Simulation summary

Task: estimate the LDA result for TiFe$_2$In in P4/mmm, No. 123.
Answer: formation energy from the elements -0.1 eV per atom

Q: What does PBEsol give for Na$_2$PbSiSe$_4$ in I$\bar{4}$2m, No. 121?
A: The long-wavelength index of refraction (isotropic average) is 2.530.

Q: What does r2SCAN give for La$_2$MnPt$_3$As$_4$ in P$\bar{4}$m2, No. 115 (↑↓↑↓ spin stacking of (110) planes)?
A: The magnetic moment is 0.0 Bohr magnetons per atom.

Task: estimate the PBEsol result for Sc$_3$FeO$_6$ in Cmc2$_1$, No. 36 (remark: not the ground state).
Answer: formation energy from the elements -3.0 eV per atom

Q: What does PBEsol give for Rb$_2$AgHoF$_6$ in I4/m, No. 87?
A: The D$_{calc}$ is 5.105 g/cm3, the average nearest-neighbour interatomic distance is 2.327 Å, the lattice constant a is 6.282 Å, the lattice parameter c is 9.193 Å and the mean distance d$_{avg}$ of the 6 nearest atoms from the Ag site is 2.412 Å.

Q: What does r2SCAN give for TaMo$_3$Se$_8$ in Imm2, No. 44 (remark: doubtful: it includes the strain energy of another functional's geometry)?
A: The formation energy from the elements is -0.8 eV per atom.

Q: What does HSE06 give for CaInSi in P6$_3$/mmc, No. 194 (at 2 GPa)?
A: The calculated band gap is 0.0 eV.

Q: What does PBEsol give for CrNi$_2$Al$_3$ in P4/mmm, No. 123 (remark: not the ground state)?
A: The DOS within ~0.4 eV of E$_F$ is 0.636 states/eV per atom and the largest atomic spin magnetic moment is 1.852 Bohr magnetons.

Task: estimate the HSE06 result for URb2Br6 in Fm-3m.
Answer: formation energy from the elements -1.8 eV per atom

Q: What does TASK give for WVSTe3 in P3m1?
A: The magnetic moment is 0.2 Bohr magnetons per atom.

Task: estimate the r2SCAN result for GaAl$_2$N$_3$ in Amm2, No. 38.
Answer: V/N 10 A^3/atom

Q: What does MACE-MPA-0 (machine-learned potential) give for Ti2Co4InAl in P4/mmm?
A: The formation energy from the elements is -0.3 eV per atom.

Q: What does PBEsol give for Pd$_3$PtNi$_6$ in Pm, No. 6 (ordered Pm structure with 18% unlike-atom pairs)?
A: The magnetic moment is 0.5 Bohr magnetons per atom.

Q: What does GW (G0W0@r2SCAN) give for Ge$_4$SeTe$_3$ in Pmc2$_1$, No. 26 ((001) biaxial strain, ε = -1.5%)?
A: The calculated minimum direct band gap is 0.520 eV.

Q: What does r2SCAN+rVV10+SOC give for C$_6$F$_4$I$_2$ in P2$_1$/c, No. 14?
A: The calculated band gap is 3.2 eV.

Q: What does mBEEF give for La$_5$CSe$_4$ in I4, No. 79?
A: The V/N is 27 A^3/atom.